formula & system & functional & remark & result \\
\hline
gas-phase reaction YCp3(thf) → YCp3 + THF & thf: tetrahydrofuran & a collision-limit estimate on ωB97M-V//PBE0-D3(BJ) & not checked against measurements & upper-limit estimate of log10(k$_∞$ / s⁻¹) at T = 200 °C 11.0; upper-limit estimate of log10(k$_∞$ / s⁻¹) at T = 300 °C 12.2; upper-limit estimate of log10(k$_∞$ / s⁻¹) at T = 400 °C 13.1 \\
gas-phase reaction Ti(NMe2)3(NEt2) → Ti(NMe2)2(NEt2) + NMe2 & - & a collision-limit estimate on r²SCAN-D4//PBE0-D3(BJ) & not checked against measurements & upper-limit estimate of log10(k$_∞$ / s⁻¹) at T = 200 °C -15.9; upper-limit estimate of log10(k$_∞$ / s⁻¹) at T = 300 °C -9.7; upper-limit estimate of log10(k$_∞$ / s⁻¹) at T = 400 °C -5.4 \\
gas-phase reaction W(C2H4)(CO)5 → W(CO)5 + C2H4 & - & a collision-limit estimate on PBE0-D3(BJ) & not checked against measurements & upper-limit estimate of log10(k$_∞$ / s⁻¹) at T = 200 °C 2.5; upper-limit estimate of log10(k$_∞$ / s⁻¹) at T = 300 °C 5.2; upper-limit estimate of log10(k$_∞$ / s⁻¹) at T = 400 °C 7.1 \\
the gas-phase reaction SiCl3(NHMe) → SiCl3 + NHMe & - & a collision-limit estimate on CCSD(T)//PBE0-D3(BJ) & not checked against measurements & upper-limit estimate of log10(k$_∞$ / s⁻¹) at T = 200 °C -29.2; upper-limit estimate of log10(k$_∞$ / s⁻¹) at T = 300 °C -20.8; upper-limit estimate of log10(k$_∞$ / s⁻¹) at T = 400 °C -14.9 \\
gas-phase reaction Ga(NMe2)(OiPr)2 → Ga(NMe2)(OiPr) + OiPr & - & a collision-limit estimate on ωB97M(2)//PBE0-D3(BJ) & not checked against measurements & upper-limit estimate of log10(k$_∞$ / s⁻¹) at T = 200 °C -22.2; upper-limit estimate of log10(k$_∞$ / s⁻¹) at T = 300 °C -14.8; upper-limit estimate of log10(k$_∞$ / s⁻¹) at T = 400 °C -9.6 \\
gas-phase reaction [Zn(SiH3)2]2 → 2 Zn(SiH3)2 & - & a collision-limit estimate on ωB97M(2)//PBE0-D3(BJ) & not checked against measurements; at the collision or kT/h limit & upper-limit estimate of log10(k$_∞$ / s⁻¹) at T = 300 °C 13.1; upper-limit estimate of log10(k$_∞$ / s⁻¹) at T = 400 °C 13.1 \\
gas-phase reaction SnH2(NMe2)2 → SnH2(NMe2) + NMe2 & - & a collision-limit estimate on r²SCAN-D4//PBE0-D3(BJ) & not checked against measurements & upper-limit estimate of log10(k$_∞$ / s⁻¹) at T = 200 °C -2.6; upper-limit estimate of log10(k$_∞$ / s⁻¹) at T = 300 °C 1.4; upper-limit estimate of log10(k$_∞$ / s⁻¹) at T = 400 °C 4.1 \\
gas-phase reaction IrCp(CO)(SMe2) → IrCp(CO) + Me2S & - & a collision-limit estimate on PBE0-D3(BJ) & not checked against measurements; a ground state's spin is unsure & upper-limit estimate of log10(k$_∞$ / s⁻¹) at T = 200 °C -3.4; upper-limit estimate of log10(k$_∞$ / s⁻¹) at T = 300 °C 0.7; upper-limit estimate of log10(k$_∞$ / s⁻¹) at T = 400 °C 3.5 \\
the gas-phase reaction Si(OH) → Si + OH & - & a collision-limit estimate on ωB97M(2)//PBE0-D3(BJ) & not checked against measurements & upper-limit estimate of log10(k$_∞$ / s⁻¹) at T = 200 °C -38.2; upper-limit estimate of log10(k$_∞$ / s⁻¹) at T = 300 °C -28.8; upper-limit estimate of log10(k$_∞$ / s⁻¹) at T = 400 °C -22.1 \\
the gas-phase reaction Ni(allyl)(hfac) → Ni(hfac) + allyl & hfac: hexafluoroacetylacetonato & a collision-limit estimate on CCSD(T)//PBE0-D3(BJ) & not checked against measurements; the program warned about an electronic state & upper-limit estimate of log10(k$_∞$ / s⁻¹) at T = 200 °C -12.8; upper-limit estimate of log10(k$_∞$ / s⁻¹) at T = 300 °C -7.0; upper-limit estimate of log10(k$_∞$ / s⁻¹) at T = 400 °C -3.0 \\
gas-phase reaction ZnMe(OtBu) → ZnMe + OtBu & - & a collision-limit estimate on PBE0-D3(BJ) & not checked against measurements & upper-limit estimate of log10(k$_∞$ / s⁻¹) at T = 200 °C -20.9; upper-limit estimate of log10(k$_∞$ / s⁻¹) at T = 300 °C -14.0; upper-limit estimate of log10(k$_∞$ / s⁻¹) at T = 400 °C -9.2 \\
gas-phase reaction [InMe2(SH)]2 → 2 InMe2(SH) & - & a collision-limit estimate on CCSD(T)//PBE0-D3(BJ) & not checked against measurements & upper-limit estimate of log10(k$_∞$ / s⁻¹) at T = 200 °C 4.9; upper-limit estimate of log10(k$_∞$ / s⁻¹) at T = 300 °C 7.6; upper-limit estimate of log10(k$_∞$ / s⁻¹) at T = 400 °C 9.5 \\
gas-phase reaction MgCp(OiPr) → MgCp + OiPr & - & a collision-limit estimate on ωB97M-V//PBE0-D3(BJ) & not checked against measurements & upper-limit estimate of log10(k$_∞$ / s⁻¹) at T = 200 °C -27.1; upper-limit estimate of log10(k$_∞$ / s⁻¹) at T = 300 °C -19.2; upper-limit estimate of log10(k$_∞$ / s⁻¹) at T = 400 °C -13.7 \\
gas-phase reaction Te(SiH3)Cl → TeCl + SiH3 & - & a collision-limit estimate on ωB97M-V//PBE0-D3(BJ) & not checked against measurements; spin-orbit coupling is treated only roughly & upper-limit estimate of log10(k$_∞$ / s⁻¹) at T = 200 °C -9.9; upper-limit estimate of log10(k$_∞$ / s⁻¹) at T = 300 °C -5.2; upper-limit estimate of log10(k$_∞$ / s⁻¹) at T = 400 °C -1.9 \\
gas-phase reaction CoCl(CO)4 → CoCl(CO)3 + CO & - & a collision-limit estimate on r²SCAN-D4//PBE0-D3(BJ) & not checked against measurements; a ground state's spin is unsure & upper-limit estimate of log10(k$_∞$ / s⁻¹) at T = 200 °C 11.8; upper-limit estimate of log10(k$_∞$ / s⁻¹) at T = 300 °C 13.0 \\
gas-phase reaction GeF4(NHMe2) → GeF4 + HNMe2 & - & a collision-limit estimate on r²SCAN-D4//PBE0-D3(BJ) & not checked against measurements & upper-limit estimate of log10(k$_∞$ / s⁻¹) at T = 200 °C 7.4; upper-limit estimate of log10(k$_∞$ / s⁻¹) at T = 300 °C 9.3; upper-limit estimate of log10(k$_∞$ / s⁻¹) at T = 400 °C 10.6 \\
the gas-phase reaction InCl2(NEt2) → InCl(NEt2) + Cl & - & a collision-limit estimate on PBE0-D3(BJ) & not checked against measurements & upper-limit estimate of log10(k$_∞$ / s⁻¹) at T = 200 °C -21.6; upper-limit estimate of log10(k$_∞$ / s⁻¹) at T = 300 °C -14.9; upper-limit estimate of log10(k$_∞$ / s⁻¹) at T = 400 °C -10.1 \\
the gas-phase reaction PtCl2 → PtCl + Cl & - & a collision-limit estimate on r²SCAN-D4//PBE0-D3(BJ) & not checked against measurements; spin-orbit coupling is treated only roughly; the program warned about an electronic state & upper-limit estimate of log10(k$_∞$ / s⁻¹) at T = 200 °C -24.9; upper-limit estimate of log10(k$_∞$ / s⁻¹) at T = 300 °C -17.6; upper-limit estimate of log10(k$_∞$ / s⁻¹) at T = 400 °C -12.5 \\
gas-phase reaction Lu(NH2)3 → Lu(NH2)2 + NH2 & - & a collision-limit estimate on ωB97M(2)//PBE0-D3(BJ) & not checked against measurements & upper-limit estimate of log10(k$_∞$ / s⁻¹) at T = 200 °C -24.8; upper-limit estimate of log10(k$_∞$ / s⁻¹) at T = 300 °C -17.3; upper-limit estimate of log10(k$_∞$ / s⁻¹) at T = 400 °C -12.0 \\
gas-phase reaction BCl(OH)2 → BCl(OH) + OH & - & a collision-limit estimate on PBE0-D3(BJ) & not checked against measurements & upper-limit estimate of log10(k$_∞$ / s⁻¹) at T = 200 °C -47.1; upper-limit estimate of log10(k$_∞$ / s⁻¹) at T = 300 °C -35.6; upper-limit estimate of log10(k$_∞$ / s⁻¹) at T = 400 °C -27.6 \\
gas-phase reaction GeEtCl3 → GeEtCl2 + Cl & - & a collision-limit estimate on PBE0-D3(BJ) & not checked against measurements & upper-limit estimate of log10(k$_∞$ / s⁻¹) at T = 200 °C -25.4; upper-limit estimate of log10(k$_∞$ / s⁻¹) at T = 300 °C -18.0; upper-limit estimate of log10(k$_∞$ / s⁻¹) at T = 400 °C -12.8 \\
gas-phase reaction SnHMe3 → SnMe3 + H & - & a collision-limit estimate on PBE0-D3(BJ) & not checked against measurements & upper-limit estimate of log10(k$_∞$ / s⁻¹) at T = 200 °C -17.2; upper-limit estimate of log10(k$_∞$ / s⁻¹) at T = 300 °C -11.3; upper-limit estimate of log10(k$_∞$ / s⁻¹) at T = 400 °C -7.2 \\
gas-phase reaction ZnEtCl → ZnCl + Et & - & a collision-limit estimate on CCSD(T)//PBE0-D3(BJ) & not checked against measurements & upper-limit estimate of log10(k$_∞$ / s⁻¹) at T = 200 °C -14.9; upper-limit estimate of log10(k$_∞$ / s⁻¹) at T = 300 °C -9.1; upper-limit estimate of log10(k$_∞$ / s⁻¹) at T = 400 °C -4.9 \\
gas-phase reaction YCl2(NCO) → YCl2 + NCO & - & a collision-limit estimate on ωB97M(2)//PBE0-D3(BJ) & not checked against measurements & upper-limit estimate of log10(k$_∞$ / s⁻¹) at T = 200 °C -38.3; upper-limit estimate of log10(k$_∞$ / s⁻¹) at T = 300 °C -28.4; upper-limit estimate of log10(k$_∞$ / s⁻¹) at T = 400 °C -21.5 \\
gas-phase reaction InHI2 → InI2 + H & - & a collision-limit estimate on ωB97M(2)//PBE0-D3(BJ) & not checked against measurements & upper-limit estimate of log10(k$_∞$ / s⁻¹) at T = 200 °C -13.1; upper-limit estimate of log10(k$_∞$ / s⁻¹) at T = 300 °C -7.9; upper-limit estimate of log10(k$_∞$ / s⁻¹) at T = 400 °C -4.3 \\
the gas-phase reaction Pt(CO)3(CNMe) → Pt(CO)3 + CNMe & CNMe: methyl isocyanide & a collision-limit estimate on CCSD(T)//PBE0-D3(BJ) & not checked against measurements & upper-limit estimate of log10(k$_∞$ / s⁻¹) at T = 200 °C 10.0; upper-limit estimate of log10(k$_∞$ / s⁻¹) at T = 300 °C 11.3; upper-limit estimate of log10(k$_∞$ / s⁻¹) at T = 400 °C 12.2 \\
gas-phase reaction Ge(NMe2)(OH)3 → Ge(NMe2)(OH)2 + OH & - & a collision-limit estimate on r²SCAN-D4//PBE0-D3(BJ) & not checked against measurements & upper-limit estimate of log10(k$_∞$ / s⁻¹) at T = 200 °C -26.1; upper-limit estimate of log10(k$_∞$ / s⁻¹) at T = 300 °C -18.4; upper-limit estimate of log10(k$_∞$ / s⁻¹) at T = 400 °C -13.0 \\
the gas-phase reaction Zn(thd)2 → Zn(thd) + thd & thd: 2,2,6,6-tetramethyl-3,5-heptanedionato & a collision-limit estimate on PBE0-D3(BJ) & not checked against measurements & upper-limit estimate of log10(k$_∞$ / s⁻¹) at T = 200 °C -23.6; upper-limit estimate of log10(k$_∞$ / s⁻¹) at T = 300 °C -15.6; upper-limit estimate of log10(k$_∞$ / s⁻¹) at T = 400 °C -10.0 \\
gas-phase reaction Fe(CO)4(NCMe) → Fe(CO)3(NCMe) + CO & NCMe: acetonitrile & a collision-limit estimate on CCSD(T)//PBE0-D3(BJ) & not checked against measurements; a ground state's spin is unsure; a large T1 diagnostic & upper-limit estimate of log10(k$_∞$ / s⁻¹) at T = 200 °C 5.0; upper-limit estimate of log10(k$_∞$ / s⁻¹) at T = 300 °C 7.6; upper-limit estimate of log10(k$_∞$ / s⁻¹) at T = 400 °C 9.4 \\
the gas-phase reaction LaMe3 → LaMe2 + Me & - & a collision-limit estimate on CCSD(T)//PBE0-D3(BJ) & not checked against measurements & upper-limit estimate of log10(k$_∞$ / s⁻¹) at T = 200 °C -10.8; upper-limit estimate of log10(k$_∞$ / s⁻¹) at T = 300 °C -5.8; upper-limit estimate of log10(k$_∞$ / s⁻¹) at T = 400 °C -2.4 \\
gas-phase reaction AsH2(iBu) → AsH2 + iBu & - & a collision-limit estimate on PBE0-D3(BJ) & not checked against measurements & upper-limit estimate of log10(k$_∞$ / s⁻¹) at T = 200 °C -8.5; upper-limit estimate of log10(k$_∞$ / s⁻¹) at T = 300 °C -3.7; upper-limit estimate of log10(k$_∞$ / s⁻¹) at T = 400 °C -0.4 \\
gas-phase reaction TiF4(thf) → TiF4 + THF & thf: tetrahydrofuran & a collision-limit estimate on PBE0-D3(BJ) & not checked against measurements & upper-limit estimate of log10(k$_∞$ / s⁻¹) at T = 200 °C 11.1; upper-limit estimate of log10(k$_∞$ / s⁻¹) at T = 300 °C 12.3; upper-limit estimate of log10(k$_∞$ / s⁻¹) at T = 400 °C 13.1 \\